Compound, Space group, Theory, Result
tetragonal Ga4NAs2Sb, #121, PBEsol, elastic constant C33 116.5 GPa; elastic constant C44 61.97 GPa; Poisson's ratio (Hill average) 0.261; longitudinal speed of sound in a polycrystal 4.965 km/s; transverse speed of sound in a polycrystal 2.825 km/s; elastic Debye temperature 342.9 K
tetragonal MgCuP, #129, PBEsol, elastic constant C33 173.1 GPa; elastic constant C44 61.84 GPa; Poisson's ratio (Hill average) 0.292
tetragonal Sr2AlO4, #139, PBEsol, elastic constant C33 217.4 GPa; elastic constant C44 54.72 GPa; Poisson's ratio (Hill average) 0.287; longitudinal speed of sound in a polycrystal 6.381 km/s; transverse speed of sound in a polycrystal 3.490 km/s; elastic Debye temperature 497.4 K
In2GaNSb2, P3m1, PBEsol, elastic constant C33 112.0 GPa; elastic constant C44 20.05 GPa; Poisson's ratio (Hill average) 0.331; Vickers hardness (empirical estimate) 3.208 GPa; longitudinal speed of sound in a polycrystal 3.739 km/s; transverse speed of sound in a polycrystal 1.879 km/s
hexagonal HfZr2TiN4, #187, PBEsol, elastic constant C33 575.1 GPa; elastic constant C44 114.6 GPa; Poisson's ratio (Hill average) 0.257; longitudinal speed of sound in a polycrystal 7.427 km/s; transverse speed of sound in a polycrystal 4.249 km/s; elastic Debye temperature 630.2 K
Sc4PdZnGa2, R-3m, PBEsol, elastic constant C33 186.5 GPa; elastic constant C44 38.82 GPa; Poisson's ratio (Hill average) 0.294; longitudinal speed of sound in a polycrystal 5.229 km/s; transverse speed of sound in a polycrystal 2.824 km/s; elastic Debye temperature 358.3 K
CoPd3Se6, R-3, PBEsol, elastic constant C33 77.55 GPa; elastic constant C44 24.98 GPa; Poisson's ratio (Hill average) 0.328; longitudinal speed of sound in a polycrystal 3.744 km/s; transverse speed of sound in a polycrystal 1.896 km/s; elastic Debye temperature 238.3 K
CaZrO3, R-3, PBEsol, elastic constant C33 172.1 GPa; elastic constant C44 55.92 GPa; Poisson's ratio (Hill average) 0.306; longitudinal speed of sound in a polycrystal 6.988 km/s; transverse speed of sound in a polycrystal 3.695 km/s; elastic Debye temperature 517.1 K
trigonal ZrTi3C2S2, #156, r2SCAN, elastic constant C33 362.8 GPa; elastic constant C44 154.4 GPa; Poisson's ratio (Hill average) 0.203; longitudinal speed of sound in a polycrystal 8.439 km/s; transverse speed of sound in a polycrystal 5.152 km/s; elastic Debye temperature 716.2 K
Ca2LaZn2Ga2, R-3m, PBEsol, elastic constant C33 22.43 GPa; elastic constant C44 28.49 GPa; Poisson's ratio (Hill average) 0.163; longitudinal speed of sound in a polycrystal 3.796 km/s; transverse speed of sound in a polycrystal 2.409 km/s; elastic Debye temperature 269.8 K
tetragonal LaScP, #139, HSE06, elastic constant C33 136.0 GPa; elastic constant C44 33.46 GPa; Poisson's ratio (Hill average) 0.273
rhombohedral VTi3C3N, #160, PBEsol, elastic constant C33 541.0 GPa; elastic constant C44 225.9 GPa; Poisson's ratio (Hill average) 0.207; longitudinal speed of sound in a polycrystal 10.31 km/s; transverse speed of sound in a polycrystal 6.263 km/s; elastic Debye temperature 975.2 K
rhombohedral NbV2C2, #166, PBEsol, elastic constant C33 434.5 GPa; elastic constant C44 102.5 GPa; Poisson's ratio (Hill average) 0.265; longitudinal speed of sound in a polycrystal 8.039 km/s; transverse speed of sound in a polycrystal 4.543 km/s; elastic Debye temperature 678.4 K
tetragonal Sc2Rh4Ag2B, #139, HSE06, elastic constant C33 243.5 GPa; elastic constant C44 60.80 GPa; Poisson's ratio (Hill average) 0.332; longitudinal speed of sound in a polycrystal 5.249 km/s; transverse speed of sound in a polycrystal 2.633 km/s; elastic Debye temperature 358.0 K
tetragonal V4MnAl, #123, PBEsol, elastic constant C33 234.7 GPa; elastic constant C44 71.09 GPa; Poisson's ratio (Hill average) 0.348; longitudinal speed of sound in a polycrystal 6.729 km/s; transverse speed of sound in a polycrystal 3.250 km/s; elastic Debye temperature 464.9 K
tetragonal KNa2VO4, #121, PBEsol, elastic constant C33 39.51 GPa; elastic constant C44 21.50 GPa; Poisson's ratio (Hill average) 0.314; longitudinal speed of sound in a polycrystal 4.912 km/s; transverse speed of sound in a polycrystal 2.560 km/s; elastic Debye temperature 346.2 K
PdCu2Sn2, P-6m2, PBEsol, elastic constant C33 227.8 GPa; elastic constant C44 25.27 GPa; Poisson's ratio (Hill average) 0.371; longitudinal speed of sound in a polycrystal 4.164 km/s; transverse speed of sound in a polycrystal 1.886 km/s; elastic Debye temperature 243.0 K
tetragonal NaAgIn2Te4, #121, PBEsol, elastic constant C33 45.57 GPa; elastic constant C44 9.21 GPa; Poisson's ratio (Hill average) 0.381; longitudinal speed of sound in a polycrystal 2.935 km/s; transverse speed of sound in a polycrystal 1.285 km/s; elastic Debye temperature 132.0 K
tetragonal Pt2CuIn, #123, PBEsol, elastic constant C33 259.8 GPa; elastic constant C44 85.02 GPa; Poisson's ratio (Hill average) 0.340; longitudinal speed of sound in a polycrystal 4.344 km/s; transverse speed of sound in a polycrystal 2.140 km/s; elastic Debye temperature 289.0 K
La2PdCuGe2, P-6m2, PBEsol, elastic constant C33 99.81 GPa; elastic constant C44 38.92 GPa; Poisson's ratio (Hill average) 0.319; longitudinal speed of sound in a polycrystal 4.267 km/s; transverse speed of sound in a polycrystal 2.201 km/s; elastic Debye temperature 262.4 K
tetragonal LaNb2Al4, #139, PBEsol, elastic constant C33 157.3 GPa; elastic constant C44 46.77 GPa; Poisson's ratio (Hill average) 0.274; longitudinal speed of sound in a polycrystal 5.831 km/s; transverse speed of sound in a polycrystal 3.254 km/s; elastic Debye temperature 405.0 K
tetragonal Mg2HfZn3, #123, PBEsol, elastic constant C33 96.04 GPa; elastic constant C44 71.42 GPa; Poisson's ratio (Hill average) 0.246; longitudinal speed of sound in a polycrystal 4.393 km/s; transverse speed of sound in a polycrystal 2.551 km/s; elastic Debye temperature 327.3 K
tetragonal La4Al2O, #139, PBEsol, elastic constant C33 70.88 GPa; elastic constant C44 2.72 GPa; Poisson's ratio (Hill average) 0.390; longitudinal speed of sound in a polycrystal 3.698 km/s; transverse speed of sound in a polycrystal 1.569 km/s; elastic Debye temperature 175.2 K
tetragonal Ta4NbW11, #115, PBEsol, elastic constant C33 466.0 GPa; elastic constant C44 104.4 GPa; Poisson's ratio (Hill average) 0.319